DFT results

Task: estimate the BEEF-vdW result for MAX-phase Nb2GaC.
Answer: volume 15 A^3/atom

Task: estimate the r²SCAN+D3(BJ)-ATM result for an antimony substitutional on hafnium in CaLa2HfO6 (R3, rhombohedral) (1 in 4).
Answer: net spin magnetization integrated over the cell 1 Bohr magnetons and largest local spin magnetic moment μ_spin 0.176 Bohr magnetons

Task: estimate the WC result for a two-dimensional crystal of InSbO3.
Answer: ionization potential (IP) 5.4 eV

Q: What does rev-vdW-DF2 give for a neutral niobium vacancy in Mg4AlNbO8 (F-43m, cubic) (56-atom cell, from the pure elements) (remark: doubtful: it includes the strain energy of another functional's geometry)?
A: The E_f is 17.4 eV.